Na₃CeF₈ (space group Pm3̄m); r²SCAN; μ0M: 0.072 T; P(EF): -100 %